DFT results

Ra2YMoO6 (Fm-3m), +1.5% biaxial strain in the (001) plane, other dimensions held; HSE03+SOC; computed VBM–CBM gap 0.00 eV
PdB (palladium boride) (No. 129); AM05; computed VBM–CBM gap 0.00 eV
RaMgPH (P3m1); HSEsol; computed VBM–CBM gap 2.60 eV
Mg2CdZn2S5 (I-4m2), +1.5% biaxial strain in the (001) plane; hybrid DFT (HSE06); computed VBM–CBM gap 3.32 eV
sodium peroxide (No. 187); AM05; computed VBM–CBM gap 1.57 eV
CaCo2SiSb (No. 107), -2.4% biaxial strain in the (001) plane; hybrid DFT (HSE06); computed VBM–CBM gap 0.00 eV
SnSiC (No. 164), on the lattice of GeSiC; hybrid DFT (HSE06); computed VBM–CBM gap 0.00 eV
LaHf2In3 (P4/mmm); hybrid DFT (HSE06); computed VBM–CBM gap 0.00 eV